Compound & Symmetry & Method & Remark & Result \\
\hline
ScZr2Al & I-4m2 & DFT (r2SCAN) & - & mean density of states in a window of roughly ±0.2 eV centred on E$_{F}$ 0.734 states/eV per atom; average Fermi velocity 2.440 10⁵ m/s; unscreened plasma energy averaged over polarisation directions 2.284 eV; in-plane Drude plasma frequency 2.097 eV; Drude plasma energy ħω_p along the c axis 2.618 eV; orientationally averaged ρλ figure of merit 28.20 10⁻¹⁶ Ω m² \\
AlIn$_{6}$P$_{7}$ & R3m & DFT (LDA) & doubtful: it includes the strain energy of another functional's geometry & heat of formation -0.26 eV per atom \\